Calculated properties

formula; system; theory; remark; result
polar o-phase (Pca21) ZrO₂ (001) film with 2 layers of metal ions and vacuum on both sides; polar c axis, in-plane lattice parameters relaxed, as-cut surface areas, clean surfaces, faces labeled by the as-cut polarization; r2SCAN+rVV10; "not checked against measurements; the film left that phase as it relaxed, and what it became depends on the search"; "surface excess energy per unit area relative to the parent crystal, averaged over both sides 0.983 J/m²; excess energy over the monoclinic bulk crystal (space group P21/c) 853.5 meV per cation; E_vac(P+ face) − E_vac(P− face) 0.00 eV"
polar o-phase (Pca21) HfO₂ (111) film with 5 layers of metal ions and vacuum on both sides; c-axis polarization, NH-for-O substitution on both sides of the slab (2 per side, cell area 45 Å²); LDA on r2SCAN+rVV10 geometries; "not checked against measurements; includes the effect of the field from its faces' net charge"; "surface excess energy per unit area, averaged over the top and bottom surfaces and referenced to the crystal and free NH₃ and H₂O at 0 K 2.266 J/m²; total energy referenced to the monoclinic (P21/c) bulk crystal and isolated NH₃ and H₂O at T = 0 K 683.8 meV per cation; reaction energy relative to the bare film per O replaced by NH, with NH₃ consumed and H₂O released (negative if favorable) 0.837 eV"
a free-standing (001) film of 6 cation layers cut from tetragonal (P42/nmc) Hf0.5Zr0.5O2; indexed on a 3.6 × 3.6 × 5.2 Å cell, Hf and Zr in alternate planes, with 1 NH3 taken up on each face per 26 Å² cell; r2SCAN on r2SCAN+rVV10 geometries; "not checked against measurements; the film left that phase as it relaxed, and what it became depends on the search"; "surface excess energy per unit area relative to the parent crystal and gaseous NH₃ at 0 K, averaged over both sides 0.496 J/m²; ΔE vs. bulk m-phase (P21/c) and free NH₃ at 0 K 246.1 meV per cation; reaction energy per NH₃ taken up by the bare film (negative if exothermic) -1.488 eV"